hexagonal Si1 Sn1 in P63/mmc | DFT (PBE) (remark: doubtful: it includes the strain energy of another functional's geometry) | relative total energy (P-3m1 phase taken as zero): 151.0 meV per atom